First-principles data

LAK predicts that W5MoN6 in Pmm2 has an electronic density of states near the Fermi level (within about 0.4 eV) of 0.467 states/eV per atom.
GGA-PBEsol gives Pt5Si6 in C2/c (6 GPa) an electronic density of states near the Fermi level (within about 0.4 eV) of 0.317 states/eV per atom.
optB88-vdW predicts that Hf2Si4C5 in R-3m (on the lattice of Ti2Si4C5) has an electronic density of states near the Fermi level (within about 0.4 eV) of 0.183 states/eV per atom.
r²SCAN predicts that HfTa3Si4 in Pm has an electronic density of states near the Fermi level (within about 0.4 eV) of 0.434 states/eV per atom.